According to HSE06, LaRhAu2 (space group I4/mmm) has a formation energy of -0.68 eV atom⁻¹.

At the SCAN level, NbRuSi (space group P-6m2) shows a formation energy of -0.57 eV atom⁻¹.

According to PBEsol, Ba2F2ClBr (space group P4mm) has a formation energy of -3.26 eV atom⁻¹.

At the r2SCAN level, Cd4S2SeTe (space group P4mm) shows a formation energy of -0.59 eV atom⁻¹.